Computed values

| formula | symmetry | theory | net moment [μB/atom] |
|---|---|---|---|
| NbO(AsO4) | P4/n | r²SCAN | 0.0 |
| Zr2NiAl3 | R-3m | r²SCAN+rVV10 | 0.0 |
| Li3MgPt2 | Fmmm | r²SCAN+rVV10 | 0.0 |
| LiIn11(PF6)12 | P-3m1 | r²SCAN | 0.0 |